Simulation summary

Q: What does r2SCAN+SOC give for the (101) surface of tetragonal Mg₂Pt in I4/mcm, #140 (slab thickness = 18.9 Å)?
A: The specific surface energy is 1.2 J m⁻².